formula & symmetry & system & method & result & experiment \\
\hline
SiGe & Pmma, No. 51 & - & rev-vdW-DF2 & calculated widest gap near the Fermi level 0.350 eV; calculated gap between filled and empty levels 0.350 eV & Si0.5Ge0.5 (alloy, amorphous): optical gap = 1.45 eV (film, hydrogenated a-Si,Ge:H, about 50 at.% Ge, glow discharge, Tauc plot) \\
Lu2Al2GeSi (100) surface & Imm2, No. 44 & 4.0 Å slab & PBEsol & mean distance to the nearest neighbour 2.616 Å; distance between the film's outermost nuclei 2.730 Å; shortest distance between two atoms 2.427 Å & - \\